| formula | symmetry | case | functional | remark | photon energy at which absorption reaches 1 per μm [eV] |
|---|---|---|---|---|---|
| Rb3Sn2Br9 | P3m1 | - | r2SCAN+rVV10 with independent particles and HSE06's gap, where absorption reaches 1 per μm | by direct transitions alone, 0.20 eV above the indirect gap | 1.30 |
| rhombohedral CsGeBr3 | No. 160 | gap: G0W0, wavelength: 1550, thickness: 500 | r2SCAN+rVV10 with independent particles and G0W0's gap, where absorption reaches 1 per μm | - | 2.28 |
| ZnAl2Se4 | Pmm2 | gap: HSE06, wavelength: 589, thickness: 500 | r2SCAN with independent particles and HSE06's gap, where absorption reaches 1 per μm | 0.95 eV above the gap | 3.07 |
| chalcopyrite CdGeP2 | No. 122 | - | r2SCAN+rVV10 with independent particles and HSE06's gap, where absorption reaches 1 per μm | - | 1.95 |
| In2TaBrF6 | P-3 | - | r2SCAN+rVV10 with independent particles and G0W0's gap, where absorption reaches 1 per μm | - | 4.08 |
| Na4ZnPCl3 | No. 194 | - | r2SCAN+rVV10 with independent particles and HSE06's gap, where absorption reaches 1 per μm | - | 2.53 |
| LiPS4 | No. 12 | gap: HSE06, wavelength: 589, thickness: 500 | r2SCAN+rVV10 with independent particles and HSE06's gap, where absorption reaches 1 per μm | by direct transitions alone, 0.39 eV above the indirect gap | 3.82 |
| K2TiP2 | No. 72 | - | r2SCAN+rVV10 with independent particles and HSE06's gap, where absorption reaches 1 per μm | - | 1.23 |